DFT results

Formula & Method & Remark & Result \\
\hline
PtTe₂(0001) [P-3m1] grown on Mg₃BN₃(10-10) [P6₃/mmc] & r²SCAN+rVV10 & this method failed a lab check: work of separation & work of separation 0.599 J/m² \\
Fd-3m Ge(110) on I4/mmm Ba2SnO4(001), fit 2 & r²SCAN+rVV10 & - & work of separation 0.589 J/m²; shortest distance across 1.94 Å; interface dipole 3.22 eV \\
P63/mmc LiO(11-20) on P42/mnm TiO2(100), fit 3 & r²SCAN+rVV10 & - & work of separation 1.44 J/m²; shortest distance across 1.79 Å; interface dipole -2.53 eV \\
V(110) on top of Ti₂N(101) & r²SCAN+rVV10 & - & work of separation 3.99 J/m²; work of adhesion (at most twice the metal's surface energy) 3.99 J/m²; contact angle 68.7 degrees; spacing 1.70 Å \\
PrHg(100) [Pm-3m] grown on Cu(100) [Fm-3m], lattice match 3 & r²SCAN+rVV10 & - & work of separation 2.57 J/m²; shortest distance across 2.70 Å; contact potential -1.26 eV \\
RbCl(110) [Fm-3m] grown on ZnAl₂O₄(110) [Fd-3m] & r²SCAN+rVV10 & - & work of separation 0.570 J/m²; shortest distance across 2.34 Å; interface dipole -1.65 eV \\
SrF₂(111) [Fm-3m] grown on HfS₃(001) [P2₁/m] & r²SCAN+rVV10 & - & work of separation 0.300 J/m²; shortest distance across 3.14 Å; interface dipole 0.134 eV \\
Pm-3m YMg(111) on P63/mmc CaIn2P2(0001) & r²SCAN+rVV10 & this method failed a lab check: work of separation & work of separation 2.71 J/m² \\
LaFeO₃(100) [Pnma] grown on LaAlO₃(10-14) [R-3c] & r²SCAN+rVV10 & - & work of separation 3.33 J/m²; shortest distance across 1.87 Å; interface dipole 0.0503 eV \\
Ag(111) on top of β-gallia-type Ga₂O₃(010) & r²SCAN+rVV10 & this method failed a lab check: a work of adhesion's change between two substrates & work of separation 1.19 J/m²; work of adhesion (at most twice the metal's surface energy) 1.19 J/m²; contact angle 92.4 degrees \\
Xe(110) [Fm-3m] grown on SrIn₂P₂(0001) [P6₃/mmc] & r²SCAN+rVV10 & - & work of separation 0.176 J/m²; shortest distance across 3.43 Å; interface dipole -0.599 eV \\
InNbO₄(110) [P2/c] grown on InP(110) [F-43m] & r²SCAN+rVV10 & - & work of separation 0.680 J/m²; shortest distance across 2.15 Å; interface dipole 0.0978 eV \\
FeNi₃(110) [Pm-3m] grown on AlAs(110) [F-43m] & r²SCAN+rVV10 & this method failed a lab check: work of separation & work of separation 2.55 J/m² \\
Pm-3m ScAl3(110) on C2/m AlWO4(20-1) & r²SCAN+rVV10 & this method failed a lab check: work of separation & work of separation 1.90 J/m² \\
Mo(110) on top of La₂SiO₅(100) & r²SCAN+rVV10 & this method failed a lab check: a work of adhesion's change between two substrates & work of separation 1.37 J/m²; work of adhesion (at most twice the metal's surface energy) 1.37 J/m²; contact angle 126 degrees \\
Ia-3 Sc2O3(100) on P42/mnm SnO2(100) & r²SCAN+rVV10 & - & work of separation 1.34 J/m²; shortest distance across 1.93 Å; interface dipole -0.496 eV \\